{"compound": "Hg3CdAs2I2", "space_group": "Pmc21", "method": "r2SCAN+rVV10", "mean electron effective mass [m_e]": 0.16}
{"compound": "Cu2MnSi", "space_group": "I4/mmm", "method": "r2SCAN meta-GGA", "net magnetic moment [μB/atom]": 0.88}
{"compound": "MgZr3P4", "space_group": "Pm-3m, no. 221", "system": "at: R", "method": "r2SCAN, harmonic", "lowest optical phonon at Γ (negative if imaginary) by r2SCAN [cm⁻¹]": 106, "highest phonon at Γ without the LO shift by r2SCAN [cm⁻¹]": 329, "lowest phonon among the waves that double the cell (negative if imaginary) by r2SCAN [cm⁻¹]": 77, "most imaginary phonon (negative, or 0 if there is none) by r2SCAN [cm⁻¹]": 0, "top of the phonon spectrum by r2SCAN [cm⁻¹]": 370, "mean phonon frequency by r2SCAN [cm⁻¹]": 222}
{"compound": "OsSbSe", "space_group": "P2_1/c, no. 14", "method": "r2SCAN meta-GGA", "formation energy [eV/atom]": -0.24}
{"compound": "HfGa5Al2B4", "space_group": "P-3m1, no. 164", "system": "wavelength: 532, thickness: 10", "method": "DFT (PBEsol)", "least plasma energy over polarisations [eV]": 3.79, "reflectance at 532 nm [%]": 82, "plasmonic quality −ε1/ε2 at 532 nm": 1.49, "lightness L*": 93, "redness a*": 0.00, "yellowness b*": 2}
{"compound": "LiCdBS3", "space_group": "P1, no. 1", "method": "r2SCAN meta-GGA", "net magnetic moment [μB/atom]": 0.00}
{"compound": "Na2PbSeBr2", "space_group": "I4/mmm, no. 139", "method": "HSE06 hybrid DFT", "computed least direct gap [eV]": 1.50}
{"compound": "Rb2PdSe2", "space_group": "Immm, no. 71", "method": "derived from perturbation theory for the dielectric response (r2SCAN)", "largest principal refractive index": 2.91, "mean Born charge of Pd [e]": 0.67}